Simulation summary

Compound  Symmetry  System  Method  Remark  Result
AlSiCN  P3m1  V substituting for Si, 1 in 18  LDA  doubtful: it includes the strain energy of another functional's geometry  substitution energy 2.4 eV
LaNiCuSi2  P4/nmm  (100) surface, slab thickness = 4.1 Å  r²SCAN  -  surface energy γ 1.4 J m-2
Ti3Sn  Pm-3m  Gd_Ti defect, site fraction 1/24  GGA-PBEsol  -  DOS within ~0.4 eV of EF 1.421 states/eV per atom; spin polarisation of the electronic states near the Fermi level 0.26 %; total spin moment per cell 6.687 Bohr magnetons; maximum spin magnetic moment on a single atom 7.032 Bohr magnetons
Sr4YTe5  I4/m  neutral Te vacancy (next to 4 Sr and 2 Y), 30-atom cell  r²SCAN  -  DOS within ~0.4 eV of EF 0.377 states/eV per atom
GdCuO2  R-3m  -  SevenNet-l3i5 (machine-learned potential)  -  min. optical phonon freq. at Γ (imag. as negative) 108.8 1/cm
Nb7Ru  I4/mmm  neutral Nb vacancy (site 1 of 3), 32-atom cell  r²SCAN  -  mean outward NN displacement Δr around the defect -0.054 angstrom; maximum host-atom displacement 0.056 angstrom
HfAgGe2  P4/nmm  (101) surface, slab thickness = 7.1 Å  GGA-PBEsol  -  E_vac − EF 4.8 eV
BeCd2Zn5Te8  R3m  Te_Cd (q = 0) defect (site 2 of 2), 48-atom cell, chemical potentials of the pure elements  HSE06  -  formation energy 3.1 eV
SrV3O8  C2/m  (110) surface, slab thickness = 14.0 Å  HSE06  -  calculated VBM–CBM gap 2.4 eV
LiLa2O3H  Immm  (010) surface, slab thickness = 9.3 Å  HSE06  -  calculated direct band gap 2.945 eV
Sr2MnSi2O7  P-42_1m  Cu_i (q = 0) defect, supercell of 48 atoms  HSE06  -  calculated largest gap near EF 2.096 eV; calculated HOMO-LUMO gap 2.096 eV; total spin moment per cell 19 Bohr magnetons; maximum spin magnetic moment on a single atom 4.251 Bohr magnetons
Cu6InGa  P-6m2  Pd substituting for Cu (site 1 of 2), 1 in 36  PET-OMat-S (machine-learned potential)  -  substitution energy -0.7 eV